{"formula": "gas-phase reaction ZrCp2Cl2 + HF → ZrCp2FCl + HCl", "xc": "ωB97M(2)//PBE0-D3(BJ)", "remark": "not checked against measurements", "enthalpy of reaction at 298 K [kJ/mol]": -6.1}